amorphous SiO2 with 4.1×10¹⁴ OH/cm², reaction O-H* + HfCp(NMe2)3 → O-Hf(C5H5)(NMe2)2* + HNMe2 (HfCp(NMe2)3 = (cyclopentadienyl)tris(dimethylamido)hafnium) at a full inhibitor layer of methanesulfonic acid (bound by MeSO3H + OH* → CH3SO3* + H2O; 3.4 per nm²), lateral cell area: 1.45 nm² by optB88-vdW//r2SCAN+rVV10 (remark: not checked against measurements; a spectator ligand has slipped on or left its metal; one patch of a glass that a learned potential made; the slab has a lower form) -> adsorbed-product state energy with respect to the isolated reactants 0.31 eV, reaction energy between isolated reactants and isolated products 0.99 eV
bare Ru(0001) surface, reaction [C6H17N2Si]* + Ru(cymene)(chd) → [C6H17N2Si]Ru(cymene)* + chd (Ru(cymene)(chd) = (1,3-cyclohexadiene)(p-cymene)ruthenium) at a full inhibitor layer of bis(dimethylamino)dimethylsilane (bound by SiMe2(NMe2)2 → SiC6H17N2* + ½ H2; 1.9 per nm²), lateral cell area: 1.57 nm² by r2SCAN+rVV10 (remark: not checked against measurements) -> reaction energy between isolated reactants and isolated products 2.69 eV